With mBEEF, we obtain for the Zr-Ni-Pd compound Zr₂NiPd (Pmc2₁) a density of states within about 0.2 eV of the Fermi energy of 0.812 states/eV per atom.
With r²SCAN, we obtain for VMn₃Se₆ (vanadium manganese selenide) (R3̄) (-1.6% biaxial strain in the (0001) plane) a strain along the (0001) plane normal of 1.525 %.